formula, symmetry, case, theory, remark, total scandium spin population [electrons], total silicon spin population [electrons]
diamond cubic Si, Fd-3m, "interstitial Sc, charge +1, spin 1, about C3v symmetry", r²SCAN on HSE06 geometries, the ground state is unsure, 0.51, 1.49